Simulation summary

compound; space group; system; functional; lattice thermal conductivity along the a axis within a single 100 nm grain [W/m·K]; κ_L ∥ b (within one 100 nm grain) [W/m·K]; lattice contribution to the thermal conductivity along c within one grain of size 100 nm [W/m·K]
CoF6FeNi; P4_2nm; at 300 K; r2SCAN+U; 6.0; 6.0; 8.2
RhAs2; P21/c; at 300 K; r2SCAN meta-GGA; 14; 16; 15
beta-AlNaO2; -; at 600 K; r2SCAN meta-GGA; 3.2; 4.2; 3.4
Ba4InO8Sb; Cmmm; at 300 K; r2SCAN meta-GGA; 2.7; 2.1; 2.6
BiGdO6Sr2; P2_1/c; at 600 K; r2SCAN meta-GGA; 1.5; 1.5; 1.5
Al5As3Se3; Pmm2; at 600 K; r2SCAN meta-GGA; 7.2; 2.6; 3.7
S5SnSr4; I4; at 300 K; r2SCAN+rVV10; 1.5; 1.5; 1.7
As3Ga5Se3; Pmm2; at 600 K; r2SCAN+rVV10; 4.5; 1.9; 2.5
As2BaZn2; P-3m1; at 300 K; r2SCAN meta-GGA; 3.1; 3.1; 1.8
B2BaSe4; Cc; at 600 K; r2SCAN+rVV10; 0.41; 0.36; 0.77
MgMn2O8P2; P-1; at 300 K; r2SCAN+U; 3.4; 3.3; 2.8
NaS2Tb; R-3m; at 600 K; r2SCAN meta-GGA; 2.0; 2.0; 0.66
MoSSe; P-3m1; at 600 K; r2SCAN+rVV10; 19; 19; 0.47
Al10O16Zn; R3m; at 300 K; r2SCAN meta-GGA; 13; 13; 8.0
Al5Sb3Te3; Pmm2; at 300 K; r2SCAN+rVV10; 7.6; 2.9; 3.7
AgPS4Zn; I-4; at 300 K; r2SCAN meta-GGA; 1.0; 1.0; 1.1